Calculated properties

Task: estimate the PBEsol result for monoclinic Ca$_{6}$SSe$_{3}$Te$_{2}$ (C2/m) (remark: doubtful).
Answer: average electron effective mass 0.36 mₑ

Q: What does vdW-DF-cx give for ZrTiAs2Se2 (C2/m)?
A: The density of states within about 0.4 eV of the Fermi energy is 0.225 states/eV per atom.

Q: What does HSE06 give for monoclinic Mg$_{2}$ZnHgSe$_{4}$ (Cm) (+2% uniaxial deformation along [100])?
A: The V/N is 26.4 Å³ per atom.

Q: What does HSE06 give for tetragonal YNi$_{2}$P$_{2}$ (P4/nmm)?
A: The density of states within about 0.2 eV of the Fermi energy is 0.224 states/eV per atom.